We ran r2SCAN meta-GGA on Ga₃SbTe₂ in P3̄m1 and found that its electronic DOS in a window of about ±0.2 eV centered on the Fermi energy is 0.325 states/eV per atom, its direction-averaged ωp is 6.499 eV, its intraband plasma energy for polarisation parallel to the basal plane is 6.451 eV, its c-axis Drude plasma frequency is 6.594 eV, its direction-averaged ρλ is 14.36 10⁻¹⁶ Ω m² and its product of resistivity and electron mean free path in the ab plane is 14.11 10⁻¹⁶ Ω m².